First-principles data

Compound & System & Theory & Remark & Average interfacial Rh-Ru bond length (added atoms to substrate) [Å] \\
\hline
fcc Rh(100) coated with a thin Ru film made by melt-and-quench & layer areal density 28 atoms/nm², average of 2 samples, 116 Å² in-plane cell & r²SCAN & a learned potential made the layer & 2.70 \\